crystal; system; theory; integrated spin density summed over all C sites [electrons]; integrated spin density summed over all Si sites [electrons]; integrated spin density summed over all W sites [electrons]
4H-silicon carbide; tungsten interstitial (W(i)), 4H stacking, Q = +3 e, electron spin 1/2, symmetry ≈ Cs; HSE06; 0.42; 0.15; 0.42